Calculated properties

| compound | case | method | remark | electron affinity [eV] |
|---|---|---|---|---|
| SnMgO<sub>2</sub> | 2D slab, biaxially strained in plane by -2% | r²SCAN | - | 2.97 |
| WMoS<sub>4</sub> | 2D slab, biaxially strained in plane by +0.5% | HSE06 | - | 4.09 |
| Sb<sub>2</sub>Te<sub>3</sub> | 2D slab, biaxially strained in plane by -1% | HSE06@PBE | - | 3.98 |
| PbSn<sub>3</sub>O<sub>4</sub> | 2D slab | PBE+D3 | doubtful | 2.39 |
| SnHgSeTe | 2D slab | PBEsol | doubtful | 3.86 |
| CaH<sub>2</sub>O<sub>2</sub> | 2D slab | MS2 | - | 0.94 |
| SnGeBi<sub>4</sub>Te<sub>8</sub> | 2D slab | r²SCAN | - | 4.23 |
| NbSeI<sub>2</sub> | 2D slab | HSE06 | - | 4.45 |
| CuF<sub>2</sub> | 2D slab, biaxially strained in plane by +1.2% | PBEsol+U | - | 5.94 |
| ZrPtS2Se2 | sheet, +0.75% biaxial strain in its plane | LDA | doubtful | 5.16 |
| WMoS<sub>3</sub>Se | 2D slab, uniaxially strained in-plane by +0.8%, normal to a shortest lattice vector | PBEsol | doubtful | 4.10 |
| Bi<sub>3</sub>InSeSTe<sub>4</sub> | 2D slab | LDA | doubtful | 4.77 |
| Pb<sub>3</sub>BiSb<sub>5</sub>Te<sub>12</sub> | 2D slab | r2SCAN+rVV10 | - | 4.31 |
| In<sub>3</sub>GaSe<sub>3</sub>S | 2D slab, biaxially strained in plane by +1.2% | PBE | doubtful | 4.55 |
| Sn<sub>2</sub>SSe | 2D slab, uniaxially strained by -1.2% along a shortest lattice vector | rev-vdW-DF2 | doubtful | 3.49 |
| MoS<sub>2</sub> | 2D slab, keeping the MoSe<sub>2</sub> lattice | r²SCAN | - | 5.06 |
| Ga<sub>2</sub>SeS | 2D slab | SCAN | doubtful | 3.78 |
| InTe | 2D slab | PBE | - | 4.09 |
| CdCl<sub>2</sub> | 2D slab | SCAN | - | 3.77 |
| SnGeSe<sub>4</sub> | 2D slab | PBE | - | 5.55 |
| HfZrSe6 | sheet | r²SCAN | doubtful | 5.03 |
| Sb<sub>2</sub>Se<sub>3</sub> | 2D slab | PBE+D3(BJ) | - | 4.79 |
| SrBi<sub>2</sub>Te<sub>4</sub> | 2D slab | PBE | - | 4.32 |
| WSSe | sheet, -1% biaxial strain in its plane | PBEsol | doubtful | 3.26 |
| BN | 2D slab | HSE06 | - | 1.00 |
| Pb2SSe | sheet, +0.5% biaxial strain in its plane | PBEsol | - | 3.04 |
| SnGePCl | 2D slab, biaxially strained in plane by +2.25% | PBE | - | 4.36 |
| In2SeS | sheet | PBEsol | doubtful | 4.54 |
| Ti<sub>2</sub>W<sub>2</sub>MoS<sub>10</sub> | 2D slab, keeping the Nb<sub>2</sub>W<sub>2</sub>MoS<sub>10</sub> lattice | HSE06 | - | 6.05 |
| SnO | sheet, -1% biaxial strain in its plane | PBE | - | 2.82 |
| SrBiSe<sub>2</sub>F | 2D slab, keeping the SrBiS<sub>2</sub>F lattice | PBEsol | - | 4.25 |
| Ga4SeS3 | sheet, -1.6% uniaxial strain in its plane, at right angles to a shortest lattice vector | r2SCAN+D3(BJ) | doubtful | 3.63 |